* VTiO4 (P21): WC total magnetic moment per atom 0.16 Bohr magnetons per atom